## B grain-boundary diffusion in fcc Rh along the Σ5 (210)[001] symmetric tilt boundary
GGA-PBEsol results
remark: the same calculation in r2SCAN missed its lab check
migration barrier of the interstitial B (along [001]): 1.46 eV
migration barrier of the interstitial B (along [1-20]): 1.96 eV

## W (Im-3m, cubic), Bi diffusion by exchange with a vacancy, on the W sublattice, in a pair with one W vacancy
r²SCAN results
remark: this method missed its lab check on differences between solutes
activation energy of diffusion with equilibrium vacancies: 4.83 eV
activation energy of diffusion at a fixed vacancy concentration: 1.22 eV